DFT results

compound; system; theory; remark; result
initially bare NiAl(110), after adsorbing 13.0 S per nm²; 0.92 nm² cell; r²SCAN+rVV10; "a rebuilt layer, which a real surface needn't reach; from a provisional projection"; "pre-modification mean ICOHP of the back bonds to Ni that survive, at surface Al that becomes bonded to 2 added S -1.45 eV; back-bond strength as mean ICOHP after modification, intact Al–Ni bonds of surface Al bonded to 2 added S -1.14 eV"
initially clean Ni(111) after adsorption of 4.8 H atoms per nm²; surface area of 0.62 nm² per cell; r²SCAN+rVV10; from a provisional projection; "mean ICOHP in the starting surface of the nickel–nickel back bonds that remain intact, surface Ni subsequently bonded to 1 added H -1.09 eV; post-modification mean ICOHP of surviving Ni-Ni back bonds at surface Ni bonded to 1 added H -1.02 eV"
(010) surface of NiSi (indexed in Pnma with b as the shortest axis), initially clean, following adsorption of 3.5 bromine atoms per nm²; surface area of 1.13 nm² per cell; r²SCAN+rVV10; "a rebuilt layer, which a real surface needn't reach; from a provisional projection; the starting surface has a lower form"; "pre-modification mean ICOHP of the back bonds to Ni that survive, at surface Si that becomes bonded to 1 added Br -1.83 eV; back-bond strength as mean ICOHP after modification, intact Si–Ni bonds of surface Si bonded to 1 added Br -2.00 eV"